r2SCAN gives Be$_{2}$IrMn (Fm$\bar{3}$m) a theoretical density of 10.30 g cm⁻³, an energy relative to competing phases of -22 meV/atom, an E$_{coh}$ per atom of 5.02 eV atom⁻¹ and a D(E$_{F}$) of 0.21 per eV per atom.
r2SCAN gives MoSrSiO$_{6}$ (P$\bar{1}$) a theoretical density of 3.66 g cm⁻³, an energy relative to competing phases of 72 meV/atom and an E$_{coh}$ per atom of 6.02 eV atom⁻¹.
r²SCAN+rVV10 gives Bi (I-43d) a theoretical density of 10.25 g cm⁻³, an energy relative to competing phases of 156 meV/atom, an E$_{coh}$ per atom of 2.37 eV atom⁻¹ and a D(E$_{F}$) of 0.80 per eV per atom. Measurements on Bi (R-3m) find a cohesive energy of 2.172 eV per atom (sublimation enthalpy to atoms). Measurements on Bi (native bismuth, R-3m) find a density of 9.8 g/cm³.
r²SCAN+U predicts that Rh$_{3}$CrO$_{6}$ (P2/c) has a theoretical density of 7.55 g cm⁻³ and an energy relative to competing phases of 4 meV/atom.
r2SCAN predicts that Al$_{7}$Si$_{8}$ (P$\bar{3}$) (NM calculation) has a theoretical density of 2.50 g cm⁻³, an E$_{coh}$ per atom of 4.05 eV atom⁻¹ and a D(E$_{F}$) of 0.234 per eV per atom.
r²SCAN+rVV10 predicts that SnSiTe3 (P-31m) has a theoretical density of 5.59 g cm⁻³, an E$_{coh}$ per atom of 3.35 eV atom⁻¹ and a D(E$_{F}$) of 0.402 per eV per atom.
r2SCAN gives CoScTe (F-43m) a theoretical density of 7.05 g cm⁻³, an energy relative to competing phases of 148 meV/atom and an E$_{coh}$ per atom of 4.45 eV atom⁻¹.
r²SCAN+rVV10 gives Cu$_{2}$SeO$_{6}$ (P$\bar{1}$) a theoretical density of 4.48 g cm⁻³, an energy relative to competing phases of 40 meV/atom and an E$_{coh}$ per atom of 3.76 eV atom⁻¹.
r²SCAN+U predicts that Na2CuO2 (Cmc21) has a theoretical density of 3.88 g cm⁻³ and an energy relative to competing phases of -10 meV/atom.
r2SCAN gives NiCrC (Pmn2$_{1}$) a theoretical density of 6.65 g cm⁻³, an energy relative to competing phases of 151 meV/atom, an E$_{coh}$ per atom of 5.10 eV atom⁻¹ and a D(E$_{F}$) of 0.40 per eV per atom.
r2SCAN predicts that Fe$_{4}$CaC$_{3}$ (P4/mmm) has a theoretical density of 5.54 g cm⁻³, an energy relative to competing phases of 305 meV/atom, an E$_{coh}$ per atom of 5.23 eV atom⁻¹ and a D(E$_{F}$) of 0.37 per eV per atom.
r²SCAN+rVV10 predicts that HfLaSbO$_{6}$ (P2$_{1}$/m) has a theoretical density of 7.02 g cm⁻³, an energy relative to competing phases of 25 meV/atom and an E$_{coh}$ per atom of 6.44 eV atom⁻¹.
r2SCAN predicts that Th$_{2}$ScN$_{3}$Se (R3m) has a theoretical density of 8.34 g cm⁻³, an energy relative to competing phases of 309 meV/atom and an E$_{coh}$ per atom of 6.57 eV atom⁻¹.
r2SCAN gives ZnHf2O5 (Cmc21) a theoretical density of 9.04 g cm⁻³, an energy relative to competing phases of 38 meV/atom and an E$_{coh}$ per atom of 6.77 eV atom⁻¹.
r²SCAN+rVV10 gives Cs5KAsI3 (P4/nmm) a theoretical density of 4.40 g cm⁻³, an energy relative to competing phases of 37 meV/atom and an E$_{coh}$ per atom of 2.46 eV atom⁻¹.
r2SCAN gives Ga$_{3}$InO$_{6}$ (C2/c) a theoretical density of 6.12 g cm⁻³, an energy relative to competing phases of 28 meV/atom and an E$_{coh}$ per atom of 4.80 eV atom⁻¹.
r2SCAN gives AlHfC (P1) a theoretical density of 8.63 g cm⁻³, an energy relative to competing phases of 36 meV/atom, an E$_{coh}$ per atom of 6.56 eV atom⁻¹ and a D(E$_{F}$) of 0.12 per eV per atom.
r2SCAN predicts that VRu3Ge2 (P-3m1) has a theoretical density of 10.23 g cm⁻³, an energy relative to competing phases of 41 meV/atom, an E$_{coh}$ per atom of 5.55 eV atom⁻¹ and a D(E$_{F}$) of 0.16 per eV per atom.
r2SCAN gives CuIn2AsS2 (I-4m2) a theoretical density of 5.07 g cm⁻³, an energy relative to competing phases of 34 meV/atom and a D(E$_{F}$) of 0.00 per eV per atom.
r2SCAN gives FeWP (P$\bar{6}$2m) a theoretical density of 12.36 g cm⁻³, an E$_{coh}$ per atom of 5.60 eV atom⁻¹ and a D(E$_{F}$) of 0.682 per eV per atom.
r2SCAN gives NiCo$_{4}$ (P6$_{3}$/mmc) a theoretical density of 9.21 g cm⁻³, an energy relative to competing phases of 11 meV/atom, an E$_{coh}$ per atom of 4.72 eV atom⁻¹ and a D(E$_{F}$) of 0.79 per eV per atom.
r2SCAN gives Ir$_{4}$Ge$_{3}$ (Pnma) a theoretical density of 14.90 g cm⁻³, an energy relative to competing phases of 137 meV/atom, an E$_{coh}$ per atom of 5.88 eV atom⁻¹ and a D(E$_{F}$) of 0.44 per eV per atom.
r2SCAN gives Dy2GeO6Pd (No. 15) a theoretical density of 7.74 g cm⁻³ and an energy relative to competing phases of 36 meV/atom.
r²SCAN+U+rVV10 gives MnSeO4 (Cmcm) a theoretical density of 4.24 g cm⁻³. Experimentally, it has a density of 4.311 g/cm³ (α, NiSO4 type, X-ray density).
r²SCAN+rVV10 predicts that Nb$_{2}$S$_{5}$ (Pmma) has a theoretical density of 4.14 g cm⁻³, an energy relative to competing phases of 23 meV/atom, an E$_{coh}$ per atom of 5.19 eV atom⁻¹ and a D(E$_{F}$) of 0.24 per eV per atom.
r²SCAN+rVV10 gives tantalum diselenide (P$\bar{3}$m1) (NM calculation) a theoretical density of 8.42 g cm⁻³, an E$_{coh}$ per atom of 5.50 eV atom⁻¹ and a D(E$_{F}$) of 0.368 per eV per atom. As measured, TaSe2 (α) has a density of 8.6 g/cm³.
r2SCAN gives ZnScNb2N5 (Cm) a theoretical density of 5.51 g cm⁻³, an energy relative to competing phases of 145 meV/atom and an E$_{coh}$ per atom of 5.76 eV atom⁻¹.
r2SCAN predicts that SmAgUO5 (P21/c) has a theoretical density of 8.18 g cm⁻³.
r²SCAN+rVV10 predicts that In$_{2}$MgSb$_{2}$ (R$\bar{3}$m) has a theoretical density of 5.56 g cm⁻³, an energy relative to competing phases of 73 meV/atom, an E$_{coh}$ per atom of 2.74 eV atom⁻¹ and a D(E$_{F}$) of 0.12 per eV per atom.
r²SCAN+rVV10 gives Bi$_{2}$SO$_{5}$ (P$\bar{1}$) a theoretical density of 7.62 g cm⁻³, an energy relative to competing phases of 26 meV/atom and an E$_{coh}$ per atom of 4.26 eV atom⁻¹.
r2SCAN predicts that GeRu$_{2}$O$_{6}$ (Cmmm) has a theoretical density of 6.72 g cm⁻³, an energy relative to competing phases of 43 meV/atom, an E$_{coh}$ per atom of 5.08 eV atom⁻¹ and a D(E$_{F}$) of 0.22 per eV per atom.
r2SCAN gives Mn$_{3}$YO$_{5}$ (R3m) a theoretical density of 4.81 g cm⁻³, an energy relative to competing phases of 27 meV/atom and an E$_{coh}$ per atom of 5.62 eV atom⁻¹.